formula	space group	case	method	result
VPb2	Fddd	-	PBEsol	D(E) averaged from about 0.4 eV below to about 0.4 eV above EF 0.785 states/eV per atom
Pt3In	I4/mmm	+1.6% uniaxial strain along [110]	PBEsol	D(E) averaged from about 0.2 eV below to about 0.2 eV above EF 0.883 states/eV per atom; mean Fermi velocity ⟨vF⟩ 3.304 10⁵ m/s; energy relative to the unstrained structure 1.741 meV atom⁻¹; axial stress under uniaxial loading (tensile positive) 2.061 GPa